Simulation summary

Calculations on KCuO [I4/mmm, no. 139] ((001) in-plane biaxial strain of +3%, no out-of-plane cell relaxation) with DFT (PBEsol) yield a strain-induced change in total energy of 8.777 meV/atom and a direction-averaged in-plane stress σ_ip (positive for tension) of 2.232 GPa. Calculations on MnCu [P4/mmm, no. 123] with HSE06 hybrid DFT yield a computed energy band gap of 0.00 eV.